{"compound": "rhombohedral Mg3HgZn4S8", "space_group": "R3m", "method": "PET-OMAD-S (machine-learned potential)", "isotropic shear modulus μ (Hill approximation) [GPa]": 23.06, "Young's modulus E in the Hill approximation [GPa]": 61.85, "elastic stiffness coefficient c11 [GPa]": 100.9, "elastic stiffness coefficient c12 [GPa]": 47.02, "elastic stiffness coefficient c13 [GPa]": 43.14, "elastic stiffness coefficient c33 [GPa]": 115.2}
{"compound": "rhombohedral LiAg3O2", "space_group": "R-3m", "method": "MACE-MPA-0 (machine-learned potential)", "isotropic shear modulus μ (Hill approximation) [GPa]": 6.93, "Young's modulus E in the Hill approximation [GPa]": 20.03, "elastic stiffness coefficient c11 [GPa]": 70.53, "elastic stiffness coefficient c12 [GPa]": 60.32, "elastic stiffness coefficient c13 [GPa]": 52.55, "elastic stiffness coefficient c33 [GPa]": 72.15}
{"compound": "rhombohedral Cd3Hg2S4Se", "space_group": "R3m", "method": "Stillinger-Weber (force field)", "isotropic shear modulus μ (Hill approximation) [GPa]": 31.91, "Young's modulus E in the Hill approximation [GPa]": 81.67, "elastic stiffness coefficient c11 [GPa]": 108.0, "elastic stiffness coefficient c12 [GPa]": 40.53, "elastic stiffness coefficient c13 [GPa]": 37.02, "elastic stiffness coefficient c33 [GPa]": 110.8}
{"compound": "orthorhombic CuAgZn4In2Se8", "space_group": "Amm2", "method": "PET-MAD-S 1.6 (machine-learned potential)", "isotropic shear modulus μ (Hill approximation) [GPa]": 22.20, "Young's modulus E in the Hill approximation [GPa]": 58.91, "largest normal-mode wavenumber at the simulation cell's Brillouin-zone center [1/cm]": 220.5, "excess enthalpy over a mechanical mixture of I-42m CuZn2InSe4 and I-42m AgZn2InSe4 [meV per atom]": 3.725, "ν_VRH": 0.327, "longitudinal sound velocity vl (polycrystalline) [km/s]": 3.962}